Calculated properties

We ran PBEsol on double perovskite YNaCs₂Cl₆ (lattice fixed to that of Cs₂NaLaCl₆) and found that its electron band mass is 1.60 m_e.
We ran PBEsol on orthorhombic HfAl₂CaO₆ [Imm2] and found that its electron band mass is 1.09 m_e.
We ran rev-vdW-DF2 on orthorhombic VIn₂PO₈ [Amm2] (under biaxial strain of +1.2% in the (001) plane) and found that its electron band mass is 0.51 m_e.
When InGa3Al2N6 [P3m1] (+2.4% biaxial strain in the (0001) plane, other dimensions held) is calculated with PBE, the electron band mass is 0.16 m_e.
When tetragonal ordered Sr₀.₅Ba₀.₅TiO₃ [P4/mmm] (under biaxial strain of -2% in the (001) plane) is calculated with r2SCAN+D3(BJ), the electron band mass is 0.61 m_e.
When beta-Sn₃N₄ is calculated with r2SCAN, the electron band mass is 0.11 m_e.
When monoclinic ordered HfS₁.₅Se₀.₅ [Cm] is calculated with PBE+D3(BJ) (remark: doubtful: the gap is so narrow that the bands may be inverted), the electron band mass is 1.96 m_e.
When tetragonal TiCu₂Cs₂Se₄ [P4₂/mcm] (under an applied pressure of 2 GPa) is calculated with PBEsol, the electron band mass is 0.71 m_e.
When trigonal Al₅YN₆ [P3̄m1] (lattice fixed to that of YGa₅N₆) is calculated with r2SCAN, the electron band mass is 0.62 m_e.
When monoclinic AlGa₂YAs₄ [Pm] is calculated with AM05 (remark: doubtful: the gap is so narrow that the bands may be inverted), the electron band mass is 0.05 m_e.
We ran PBE on orthorhombic Ti₂PbBaO₆ [Amm2] and found that its electron band mass is 0.93 m_e.
We ran LDA on rhombohedral Cs₆OCl₄ [R3̄c] and found that its electron band mass is 0.36 m_e.